Computed values

layered hexagonal AlN alloyed with Be and Hf (25% and 25% of the cation sublattice, respectively), flat layers imposed (stress-free, one quasi-random Al24Be12Hf12N48 cell) was studied in r2SCAN+rVV10, where its volume/cation equals 20.96 Å^3 and its axial ratio equals 1.313. Within r2SCAN+rVV10, polar orthorhombic (Pca21) Hf0.5Zr0.5O2 with Sc on 12.5% of the cation sites and compensating vacancies on 3.12% of the O sites ((111) film at +2% biaxial strain, one quasi-random Hf14Zr14Sc4O62 cell, uniform polarization reversal with the polar and spacer layers swapping roles) (remark: the polar phase is strongly distorted) is found to have a transition-state volume per cation of 33.97 Å^3 and a calculated bandgap energy (at the transition state) of 4.2 eV.